crystal, symmetry, functional, computed smallest valence-to-conduction band separation at the same k-point [eV]
C6H4FeN3O4S, P-1, DFT-HSE06, 2.59